DFT-r2SCAN run on ThCr2Si2-type LaNi2As2 finished: shortest Ni–As bond length = 2.36 Å, shortest La–As bond length = 3.23 Å
r2SCAN+rVV10 run on ordered HgGe0.5Si0.5As2 (I-4), at a temperature of 600 K finished: phonon frequency below which 50% of the heat is carried = 39 cm⁻¹, phonon frequency below which 90% of the heat is carried = 110 cm⁻¹
r2SCAN+SOC run on silver indium tungsten oxide (AgInW2O8) (P2/c), valence-band holes (remark: The holes are so heavy that they may hop rather than move in bands, which the calculation assumes) finished: peak relaxation-time-normalized power factor at 300 K = 5.4 ×10¹⁰ W/(m K² s), peak relaxation-time-normalized power factor at 600 K = 6.3 ×10¹⁰ W/(m K² s), peak relaxation-time-normalized power factor at 900 K = 6.1 ×10¹⁰ W/(m K² s)
DFT-r2SCAN run on trigonal tellurium (P3_121) finished: Fröhlich binding energy for holes = 1 meV, electron Fröhlich polaron binding energy = 1 meV